r²SCAN+rVV10 gives RbFrSe$_2$ (No. 189) a closest Se–Se contact distance of 2.40 angstrom, a Rb–Se nearest-neighbor distance of 3.49 angstrom and a Fr–Se nearest-neighbor distance of 3.64 angstrom. r²SCAN+rVV10 gives Ba3InSb3 (Pnma) an In–Sb nearest-neighbor distance of 2.90 angstrom and a Ba–Sb nearest-neighbor distance of 3.41 angstrom. r2SCAN meta-GGA gives Ir$_5$VZr$_6$ (No. 65) a magnitude of m$_s$(V) with SOC of 0.84 μB. r²SCAN+rVV10 predicts that C$_{10}$H$_8$CdN$_2$O$_2$S$_2$ (No. 14) has a V$_{zz}$(O) of 25.7 ×10²¹ V/m², an EFG asymmetry parameter η at the O site of 0.36, a magnitude of the O quadrupole coupling constant of 15.9 MHz, a highest O NQR frequency of 4.66 MHz, a V$_{zz}$(S) of 19.6 ×10²¹ V/m² and an EFG asymmetry parameter η at the S site of 0.47. r2SCAN meta-GGA gives Ir$_2$Co (No. 62) a ρλ figure of merit along the worst transport axis of 17.0 ×10⁻¹⁶ Ω m². r2SCAN meta-GGA gives Pt$_4$La$_3$ (No. 148) an interband imaginary permittivity ε″ at 3 eV of 15 and an interband imaginary permittivity ε″ at 5 eV of 9.9. r2SCAN meta-GGA gives WYC$_2$ (No. 62) an interband imaginary permittivity ε″ at 3 eV of 13 and an interband imaginary permittivity ε″ at 5 eV of 9.1. r2SCAN meta-GGA predicts that Ti3PdN (Pm-3m) has an absorption cross section per particle volume (C$_{abs}$/V) for a small sphere immersed in water, 400 to 700 nm of 14 μm²/μm³ and an absorption cross section per particle volume (C$_{abs}$/V) for a small sphere immersed in water, 700 to 1350 nm of 4.1 μm²/μm³. r²SCAN+rVV10 predicts that YLaK$_2$Te$_4$ (No. 10) has an Y–Te nearest-neighbor distance of 3.11 angstrom, a La–Te nearest-neighbor distance of 3.21 angstrom and a K–Te nearest-neighbor distance of 3.46 angstrom. r2SCAN meta-GGA gives In$_4$LaBa$_3$ (No. 123) a ρλ figure of merit along the worst transport axis of 61.3 ×10⁻¹⁶ Ω m². r²SCAN shifted to the HSE06 gap predicts that NpMgO$_4$ (No. 65) has an E$_{onset}$ (direct absorption, α = 1/μm) of 4.05 eV, a calculated blueshift of the absorption onset from the bandgap of 0.91 eV, an E$_{onset}$ (direct absorption, α = 10/μm) of 4.23 eV, an optical absorption coefficient for vertical transitions at a wavelength of 589 nm of 0.00 per μm and an ideal PCE at 0.5 μm absorber thickness (direct transitions only) of 0.6 %. r2SCAN meta-GGA gives SnCeNa (No. 194) a DOS at E$_F$ of 0.13 per eV per atom. r2SCAN meta-GGA gives MgCuSi (P4/nmm) an interband imaginary permittivity ε″ at 0.5 eV of 32, an interband imaginary permittivity ε″ at 0.75 eV of 21, an interband imaginary permittivity ε″ at 1 eV of 14, an interband imaginary permittivity ε″ at 1.25 eV of 16, an interband imaginary permittivity ε″ at 1.5 eV of 9.7 and an interband imaginary permittivity ε″ at 2 eV of 5.3. HSE06 hybrid DFT predicts that HgPbBaO$_2$I$_2$ (No. 8) has a calculated minimum direct band gap of 3.45 eV, a calculated band gap including spin-orbit coupling of 2.80 eV and a calculated SOC-corrected minimum direct gap of 3.12 eV. r2SCAN meta-GGA predicts that RuNiYGe$_2$ (No. 119) has a ρλ figure of merit along the worst transport axis of 19.5 ×10⁻¹⁶ Ω m². r2SCAN meta-GGA predicts that Al$_2$Fe$_2$YC (No. 123) has a formation energy of -0.23 eV per atom. r²SCAN+rVV10 shifted to the HSE06 gap gives HoAgKCl$_5$ (No. 15) (remark: 4f levels left out) an E$_{onset}$ (direct absorption, α = 1/μm) of 5.25 eV, a calculated blueshift of the absorption onset from the bandgap of 0.22 eV, an E$_{onset}$ (direct absorption, α = 10/μm) of 5.56 eV, an optical absorption coefficient for vertical transitions at a wavelength of 589 nm of 0.00 per μm and an ideal PCE at 0.5 μm absorber thickness (direct transitions only) of 0.0 %. r²SCAN+U+rVV10 predicts that WTl$_2$RbCl$_8$ (No. 10) has a calculated energy band gap of 0.83 eV. r²SCAN+rVV10 predicts that La$_3$SbP$_2$ (No. 71) has a spectral position of the reflectivity minimum of 520 nm and a reflectivity at the dip wavelength of 32 %. GW (G₀W₀@r²SCAN) predicts that Sr$_3$BN$_3$ (No. 123) has a calculated energy band gap of 1.59 eV. r2SCAN meta-GGA predicts that PtFe$_5$ (No. 65) has a plasma frequency ω$_p$ of 6.08 eV, an rms band velocity at the Fermi level of 6.83 ×10⁵ m/s, an electrical resistivity times electron MFP of 11.0 ×10⁻¹⁶ Ω m², a plasma frequency along the direction where it is lowest of 5.94 eV, a largest principal plasma frequency of 6.15 eV and a product of resistivity and electron mean free path along the most favourable axis of 10.4 ×10⁻¹⁶ Ω m². r²SCAN+U shifted to the HSE06 gap predicts that UCaRbBr$_6$ (No. 163) has a zero-frequency electronic refractive index of 1.70, a high-frequency relative permittivity of 2.90, an index of refraction at 589 nm of 1.74, a birefringence Δn at long wavelengths of 0.019, a refractive-index anisotropy at 589 nm of 0.022 and an Abbe number of 22. r2SCAN meta-GGA gives Cu$_4$Nb$_5$Ge$_4$ (No. 87) a DOS at E$_F$ of 0.29 per eV per atom. r2SCAN meta-GGA gives Sn$_4$P$_3$ (No. 166) an elastic stiffness constant C$_{11}$ of 121 GPa, an elastic stiffness constant C$_{12}$ of 36.0 GPa, an elastic stiffness constant C$_{13}$ of 25.8 GPa, an elastic stiffness constant C$_{33}$ of 82.5 GPa, an elastic stiffness constant C$_{44}$ of 45.6 GPa and an elastic stiffness constant C$_{14}$ of 12.1 GPa. r2SCAN meta-GGA predicts that Al$_2$Zn$_6$Ag (No. 12) has a DOS at E$_F$ of 0.21 per eV per atom. HSE06 hybrid DFT gives CsNaRe2O8 (P-3m1) a calculated energy band gap of 6.03 eV. r²SCAN+U shifted to the HSE06 gap predicts that beta-VO$_5$S has a refractive index along the a axis at 589 nm of 2.08, a refractive index n along [010] at λ = 589 nm of 1.79 and an index of refraction along c at a wavelength of 589 nm of 1.78. When VO5S (phase not stated) is measured, the refractive index is 1.778 (at 589 nm, middle principal value). r²SCAN+rVV10 shifted to the HSE06 gap gives C$_8$H$_8$N$_4$O$_2$ (No. 2) an E$_{onset}$ (direct absorption, α = 1/μm) of 3.80 eV, a calculated blueshift of the absorption onset from the bandgap of 0.01 eV, an E$_{onset}$ (direct absorption, α = 10/μm) of 3.88 eV, an optical absorption coefficient for vertical transitions at a wavelength of 589 nm of 0.00 per μm and an ideal PCE at 0.5 μm absorber thickness (direct transitions only) of 0.3 %. r²SCAN+rVV10 predicts that AgSnSi2Te6 (C2/c) has a mean Bader atomic volume of silver of 22.7 Å³, a mean Bader atomic volume of tin of 25.2 Å³, a mean Bader atomic volume of silicon of 16.9 Å³ and a mean Bader atomic volume of tellurium of 38.5 Å³. HSE06 hybrid DFT predicts that SnNi$_3$Mg$_2$ (No. 166) has a calculated energy band gap of 0.00 eV. r2SCAN meta-GGA predicts that AuCoLa$_4$ (No. 15) has a ρλ figure of merit along the worst transport axis of 36.5 ×10⁻¹⁶ Ω m². r2SCAN meta-GGA gives In$_2$YCa$_3$ (No. 26) a L* of 79, a CIELAB a* of -1, a yellowness (b*) of 5 and a CIELAB chroma of 5.